Formula	Case	Method	Highest harmonic wavenumber [cm-1]
aqueous [In(C2H4NO2)3]	distorted octahedral, singlet, ligand bound by 3 amine N and 3 carboxyl O; ligand, in any protonation state: glycinate	B3LYP-D4/C-PCM with no outer waters	3549